compound & space group & functional & volume [Å3/atom] \\
\hline
hexagonal CsZnSb & P-6m2 & r2SCAN+rVV10 & 35.5 \\
cubic LiPtAs & P2$_{1}$3 & r²SCAN & 18.5 \\